Relaxed structures from a DFT study of interstitial O near the interface of SiO2 on 4H-SiC(1-100)

They can include metastable forms and reference structures, such as a clean host or a free molecule. Learned potentials proposed many of the starting structures, and made any amorphous part.

A periodic cell (C160H8O139Si224, charge -1, net moment 1 μB), relaxed in HSE06:
531
Lattice="12.3112 10.0772 0 -12.3112 10.0772 0 -0.1149 0.7693 25.09" pbc="T T T"
Si -4.682 5.151 0.199
Si 4.434 5.281 0.187
C 7.762 6.961 0.188
C -4.539 7.052 0.22
C -7.687 7.18 0.169
C 1.494 7.162 0.247
C 4.602 7.184 0.15
H -9.266 10.02 0.188
H 3.043 10.019 0.189
Si 4.55 15.342 0.186
Si 1.436 5.275 0.339
Si 1.528 15.365 0.344
C 1.513 17.257 0.257
Si -1.572 5.12 0.379
C -1.564 7.008 0.38
Si -1.46 15.234 0.411
C -1.541 17.109 0.362
Si -3.217 12.914 1.01
C -6.353 14.669 1.038
Si 3.013 2.772 1.134
C -3.165 4.517 1.148
Si 6.171 7.725 1.063
Si -9.236 7.756 1.145
Si -6.131 7.765 1.07
Si 3.059 7.755 1.134
Si -6.223 12.777 1.109
Si 3.038 12.85 1.137
C 6.089 14.635 1.065
Si -0.025 2.629 1.183
Si -3.125 2.671 1.246
C -0.034 4.514 1.21
C 2.977 4.665 1.204
Si -3.085 7.733 1.223
Si -0.027 7.748 1.192
Si 9.213 7.669 1.213
C -9.256 9.623 1.212
C -6.127 9.646 1.174
C -3.096 9.606 1.213
C -0.056 9.616 1.217
C 3.053 9.619 1.212
C 6.181 9.62 1.166
C 9.187 9.596 1.196
Si -0.021 12.697 1.18
Si 6.105 12.749 1.154
C 0.081 14.602 1.206
C 3.076 14.745 1.202
Si -0.017 17.832 1.191
C -0.067 19.707 1.216
C -2.768 14.609 1.462
C 1.523 2.074 2.047
Si -7.703 10.28 2.026
Si 4.605 10.259 2.03
C -7.766 12.174 2.001
C -4.671 12.184 2.013
C 1.549 12.152 2.044
C 4.564 12.161 2.016
C -1.574 2.054 2.092
Si 7.671 10.237 2.1
Si 10.72 10.232 2.11
Si -10.803 10.262 2.056
Si -4.619 10.285 2.077
Si -1.572 10.284 2.104
Si 1.51 10.262 2.056
C 7.637 12.137 2.082
C -1.56 12.152 2.076
Si -6.19 5.207 2.884
Si -3.128 5.195 2.931
Si 6.114 5.217 2.851
C -6.152 7.107 2.865
C 3.06 7.13 2.924
C 6.155 7.112 2.867
C 3.067 17.208 2.931
Si -0.032 5.189 2.969
Si 3.039 5.242 2.959
C -3.094 7.085 2.968
C -0.02 7.088 2.953
Si -0.004 15.266 2.974
Si 3.064 15.319 2.963
C -3.089 17.197 2.999
C -0.017 17.173 2.953
Si -3.075 15.317 3.054
Si -1.566 2.688 3.846
Si 1.518 2.699 3.825
C -4.662 4.579 3.813
C -1.583 4.575 3.833
C 4.59 4.597 3.802
Si -7.696 7.749 3.789
Si -4.636 7.737 3.812
Si -1.555 7.729 3.843
Si 1.519 7.74 3.828
Si 4.61 7.743 3.787
Si 7.669 7.734 3.827
C -10.801 9.627 3.833
C -7.704 9.636 3.808
C -4.63 9.627 3.841
C 1.51 9.625 3.834
C 4.603 9.631 3.813
Si -7.73 12.783 3.787
Si -4.634 12.784 3.783
Si -1.557 12.774 3.811
Si 1.522 12.774 3.823
Si 4.579 12.776 3.805
Si 7.656 12.768 3.837
C -4.667 14.675 3.81
C 4.601 14.668 3.817
Si 1.522 17.816 3.831
C 1.511 4.588 3.858
C -1.563 9.612 3.862
C 7.671 9.618 3.862
C 10.747 9.616 3.872
C -1.525 14.666 3.909
C 1.537 14.667 3.864
Si -1.548 17.808 3.859
Si -0.021 0.18 4.729
C -0.023 2.075 4.719
Si -9.251 10.257 4.699
Si -6.172 10.266 4.698
Si -3.095 10.262 4.726
Si -0.024 10.26 4.724
Si 3.055 10.255 4.702
Si 6.128 10.258 4.714
Si 9.209 10.251 4.742
C 3.055 12.15 4.708
C 6.118 12.15 4.7
C 9.204 12.147 4.728
C -9.258 12.153 4.699
C -6.181 12.159 4.67
C -3.102 12.157 4.707
C -0.017 12.154 4.722
Si -4.647 5.222 5.588
Si -1.572 5.22 5.603
Si 1.508 5.221 5.623
Si 4.593 5.221 5.578
C -7.706 7.119 5.577
C -4.638 7.116 5.591
C -1.559 7.109 5.616
C 1.516 7.115 5.613
C 4.602 7.118 5.577
C 7.671 7.113 5.603
Si -4.654 15.297 5.59
Si -1.542 15.297 5.645
Si 1.519 15.297 5.631
Si 4.598 15.299 5.589
C -1.552 17.19 5.633
C 1.519 17.193 5.617
Si -6.177 12.777 6.44
Si -0.031 2.703 6.485
C -3.105 4.591 6.488
C -0.041 4.592 6.504
C 3.057 4.592 6.496
Si -6.171 7.745 6.47
Si -3.098 7.744 6.487
Si -0.027 7.74 6.503
Si 3.063 7.737 6.482
Si 6.136 7.74 6.475
C -9.257 9.628 6.48
C -6.172 9.632 6.475
C -3.092 9.631 6.5
C -0.024 9.626 6.501
C 3.053 9.626 6.483
C 6.135 9.628 6.485
C 9.217 9.627 6.511
Si -9.262 12.779 6.465
Si -3.096 12.782 6.476
Si -0.026 12.78 6.485
Si 3.049 12.778 6.473
Si 6.129 12.778 6.461
Si 9.212 12.779 6.494
C -6.191 14.665 6.468
C -3.102 14.672 6.491
C -0.017 14.669 6.535
C 3.066 14.669 6.506
C 6.128 14.666 6.471
Si -3.098 17.815 6.497
Si -0.021 17.817 6.513
Si 3.066 17.816 6.483
C -0.022 19.705 6.504
Si -7.714 10.259 7.346
C -7.714 12.153 7.317
C -4.642 12.157 7.345
C 4.594 12.152 7.329
C -1.557 2.085 7.397
C 1.503 2.078 7.355
Si -10.796 10.261 7.372
Si -4.633 10.264 7.362
Si -1.556 10.266 7.389
Si 1.511 10.259 7.373
Si 4.593 10.257 7.353
Si 7.674 10.261 7.37
Si 10.756 10.263 7.395
C -1.557 12.165 7.393
C 1.505 12.153 7.362
C 7.667 12.154 7.355
C -6.163 7.117 8.242
C 6.145 7.114 8.246
Si -6.188 15.299 8.23
Si 6.127 15.302 8.233
Si -3.1 5.228 8.261
Si -0.049 5.225 8.281
Si 3.057 5.221 8.278
C -3.098 7.121 8.266
C -0.036 7.117 8.29
C 3.064 7.115 8.271
Si -3.101 15.303 8.264
Si -0.037 15.301 8.298
Si 3.061 15.299 8.286
C -3.097 17.197 8.274
C -0.031 17.195 8.298
C 3.066 17.193 8.272
Si 1.491 2.697 9.119
C -4.652 4.595 9.096
C 1.491 4.587 9.146
Si -7.685 7.733 9.137
Si 1.515 7.742 9.15
Si 4.624 7.731 9.138
Si 7.677 7.747 9.148
Si -4.633 7.75 9.145
C -7.71 9.616 9.114
C -4.627 9.635 9.137
C 4.599 9.614 9.119
C 7.683 9.633 9.142
Si -7.713 12.781 9.067
Si -4.645 12.785 9.109
Si 1.492 12.774 9.124
Si 4.597 12.782 9.076
Si 7.666 12.785 9.117
C -4.655 14.672 9.095
Si -1.557 2.713 9.181
C -1.583 4.605 9.211
C 4.61 4.593 9.164
Si -1.579 7.749 9.179
C -10.804 9.629 9.153
C -1.553 9.638 9.17
C 1.504 9.628 9.154
C 10.761 9.637 9.174
Si -1.557 12.791 9.177
C -1.581 14.683 9.216
C 1.5 14.664 9.161
C 4.615 14.671 9.17
Si -1.577 17.824 9.184
Si 1.519 17.82 9.154
C -9.253 12.124 9.901
C -6.198 12.148 9.947
C 3.058 12.123 9.908
Si -9.245 10.228 9.999
Si 3.064 10.227 10
Si -6.178 10.266 9.981
Si -3.092 10.277 10.036
Si 6.131 10.265 9.985
Si 9.22 10.275 10.037
C 6.113 12.147 9.954
C -3.114 12.159 10.012
C 9.198 12.158 10.015
C -0.011 2.097 10.1
Si -0.023 10.271 10.075
C -0.012 12.175 10.101
Si -0.018 20.347 10.077
Si -4.661 5.237 10.839
Si -4.663 15.313 10.837
Si 1.482 5.236 10.909
C -7.642 7.116 10.925
C -4.629 7.137 10.93
C 1.518 7.127 10.928
C 4.666 7.115 10.925
C 7.681 7.135 10.932
Si 1.487 15.313 10.919
C 1.522 17.204 10.933
Si 4.648 5.221 10.97
Si -1.595 5.259 11.013
C -1.602 7.152 10.988
Si -1.595 15.335 11.018
Si 4.652 15.299 10.976
C -1.599 17.229 10.992
Si -9.273 12.779 11.595
Si 3.039 12.779 11.601
C 3.034 4.589 11.731
C -6.171 9.683 11.748
Si -6.242 12.757 11.696
Si 6.07 12.756 11.702
C 3.038 14.667 11.74
C -3.192 4.568 11.779
Si 3.11 7.697 11.765
Si -6.134 7.81 11.821
Si -0.032 7.763 11.802
Si 6.176 7.808 11.821
C -9.232 9.571 11.784
C 3.076 9.57 11.782
C -3.089 9.701 11.828
C 6.139 9.682 11.752
C 9.223 9.699 11.826
Si -3.102 12.768 11.78
Si 9.211 12.766 11.782
C -6.105 14.629 11.845
C -3.194 14.646 11.78
C 6.21 14.628 11.849
Si -0.029 17.839 11.805
Si 3.114 17.775 11.767
Si -0.011 2.754 11.911
C -0.046 4.65 11.919
Si -3.138 7.824 11.866
C -0.023 9.628 11.872
Si -0.012 12.832 11.912
C -0.045 14.728 11.925
Si -3.137 17.9 11.864
C -0.015 19.704 11.875
C 1.617 2.055 12.638
Si -7.716 10.284 12.636
Si 4.592 10.283 12.639
C 1.616 12.133 12.639
C -7.795 12.174 12.577
C -4.708 12.205 12.623
C 4.517 12.173 12.583
C 7.606 12.203 12.624
C -1.573 2.09 12.7
Si -10.738 10.228 12.674
Si 1.567 10.227 12.663
Si -4.662 10.34 12.654
Si 7.65 10.338 12.654
C -1.576 12.17 12.7
Si -1.55 10.3 12.78
Si 10.765 10.296 12.773
O -3.617 4.945 13.133
O -3.622 15.022 13.133
O 3.28 6.925 13.218
O 3.284 17.004 13.22
O -0.081 7.101 13.302
O -0.076 17.18 13.306
Si 2.983 5.337 13.432
Si 2.987 15.416 13.439
O -5.928 7.513 13.45
O 6.385 7.512 13.45
O -3.345 7.576 13.498
Si -5.164 14.526 13.507
Si 7.154 14.524 13.509
O -3.341 17.651 13.495
Si 0.077 5.506 13.604
Si 0.079 15.586 13.611
H -1.64 2.477 13.725
H -1.644 12.559 13.725
O 2.121 2.53 13.919
O 2.121 12.601 13.923
O -5 12.915 13.862
O 7.318 12.913 13.864
H -7.675 9.836 14.042
H 4.628 9.832 14.044
Si -8.551 12.862 14.108
Si 3.759 12.861 14.113
O 1.559 5.252 14.177
O -10.576 9.734 14.209
O -4.705 9.739 14.17
O 1.708 9.715 14.189
O 7.611 9.737 14.169
O 1.562 15.33 14.183
O 3.994 4.408 14.309
Si -4.66 8.113 14.321
Si 7.657 8.111 14.317
O 10.826 9.836 14.345
O 3.995 14.485 14.316
O -1.496 9.856 14.36
O -5.683 5.116 14.846
O -0.924 5.084 14.798
O -5.692 15.201 14.841
O -0.92 15.172 14.809
O -8.126 12.179 15.482
O 4.187 12.182 15.487
Si 1.742 9.026 15.64
O 2.772 7.77 15.731
O 2.799 17.842 15.733
Si 1.77 19.101 15.654
O -4.672 7.849 15.916
O 7.657 7.845 15.91
Si -1.143 9.446 15.891
Si -1.118 19.511 15.873
O 0.219 8.561 15.958
O 0.245 18.629 15.951
Si -0.984 4.704 16.369
O -7.234 6.431 16.447
O 5.051 6.438 16.44
Si -0.989 14.774 16.375
Si -6.225 15.267 16.361
Si 6.101 15.253 16.369
O -1.322 3.126 16.483
O -1.31 13.191 16.464
O -2.377 8.711 16.595
O -2.343 18.772 16.585
O -10.017 10.118 16.74
O 2.273 10.151 16.687
Si -8.322 7.547 16.823
Si 3.96 7.551 16.824
O -0.827 10.721 16.811
O 11.512 10.727 16.763
Si -8.122 12.935 16.913
Si 4.179 12.939 16.918
O -6.843 13.893 16.949
O 5.464 13.891 16.962
O 2.94 3.863 17.111
O 0.442 4.946 17.132
O -2.188 5.495 17.078
O -7.681 9.042 17.084
O 4.59 9.049 17.098
O 2.928 13.941 17.113
O -2.205 15.544 17.084
O -4.887 5.28 17.239
Si -3.827 8.389 17.229
Si 8.514 8.384 17.214
O 0.431 15.016 17.154
O -4.911 15.393 17.237
Si -0.634 2.049 17.474
Si -0.647 12.134 17.492
O 0.911 2.446 17.718
Si -8.712 10.166 17.71
Si 3.549 10.182 17.692
O 0.903 12.514 17.738
Si 1.515 3.943 17.845
O 7.8 9.686 17.917
O -8.123 11.663 17.92
O 4.163 11.666 17.924
Si 1.508 14.011 17.86
Si -3.52 5.569 17.994
O -4.556 9.669 17.959
Si -3.538 15.643 17.997
O 3.213 7.126 18.2
O 3.251 17.205 18.206
O -3.659 7.173 18.321
O -3.637 17.254 18.313
O -1.296 2.107 18.935
O -1.32 12.251 18.946
O -3.423 4.417 19.144
O 3.067 9.635 19.137
O -3.474 14.478 19.135
O -9.115 9.616 19.179
O 1.774 4.352 19.381
O 1.78 14.413 19.397
Si -8.989 8.037 19.548
Si 3.25 8.067 19.522
Si -4.344 10.239 19.502
Si 7.994 10.272 19.453
O -2.778 9.826 19.656
O 9.544 9.818 19.654
O 7.877 11.93 19.712
O -4.487 11.9 19.773
O -7.518 7.777 20.148
O 4.729 7.894 20.115
Si -3.844 13.383 20.308
Si 8.536 13.371 20.291
O 2.011 7.638 20.429
O -0.663 8.212 20.382
O 6.92 9.457 20.394
O 2.057 17.726 20.442
O -0.637 18.267 20.369
Si -1.074 2.162 20.538
O -5.35 9.339 20.459
Si -1.111 12.296 20.553
Si -1.696 9.417 20.781
Si -1.69 19.453 20.773
Si 1.152 4.359 20.873
O 6.948 6.82 20.948
Si 1.173 14.435 20.896
O 0.152 3.096 21
O 0.341 5.761 21.045
Si 6.06 8.178 20.972
O 0.125 13.213 21.032
O -2.443 2.821 21.08
Si 0.562 7.37 21.075
Si -6.225 8.077 21.065
O 11.465 10.732 21.091
O -0.863 10.78 21.078
O -2.495 12.938 21.091
O 0.388 15.85 21.068
Si 0.601 17.456 21.078
O -5.389 6.693 21.233
O -4.683 14.334 21.366
O 7.745 14.28 21.411
O 9.626 8.898 21.941
O 2.362 4.151 21.957
O -2.681 8.97 21.969
O 2.405 14.221 21.961
Si -4.75 15.839 22.03
Si -4.536 5.657 22.161
O -3.092 6.418 22.346
O -6.837 8.321 22.529
O 5.506 8.387 22.471
O -3.278 16.458 22.457
O 0.622 7.896 22.584
O 0.641 17.999 22.582
Si -2.95 7.87 23.087
O 2.952 8.925 23.106
O -9.363 8.982 23.144
Si -2.993 17.93 23.104
O -5.649 15.96 23.375
Si 2.652 4.498 23.513
Si 2.746 14.584 23.507
Si -7.823 8.922 23.634
Si 4.491 8.912 23.599
O -5.006 5.469 23.716
Si 1.427 8.773 23.657
O -11.54 10.302 23.715
O 0.828 10.293 23.712
O -7.301 10.469 23.743
Si 1.422 18.873 23.671
O 3.961 5.446 23.77
O 4.969 10.479 23.753
O 4.105 15.484 23.765
O 1.352 5.378 23.939
O -4.312 8.225 23.937
O -1.754 10.767 23.903
O 10.493 10.911 23.921
O -4.621 10.98 23.912
O 7.647 10.981 23.87
O 1.483 15.516 23.925
O 8.009 8.314 23.979
O -1.68 18.135 24.037
H -1.635 5.459 24.062
O -1.667 8.042 24.055
H -1.647 15.537 24.106
Si -0.333 1.024 24.593
O 2.813 3.252 24.578
Si -0.296 11.078 24.587
Si -6.11 11.184 24.572
Si -3.157 11.183 24.629
Si 6.175 11.175 24.57
Si 9.067 11.246 24.63
O 2.867 13.34 24.579
O -6.404 12.775 24.739
O -0.111 2.641 24.791
O -2.908 12.738 24.831
O -0.055 12.691 24.786
O 5.96 12.782 24.768
O 9.09 12.868 24.844
O -4.235 14.615 24.883
Si -5.126 15.937 24.943
